Ba6PdAs (No. 163)
functional: DFT (r2SCAN)
quadrupole coupling size (As): 5.69 MHz
highest NQR line (As): 2.84 MHz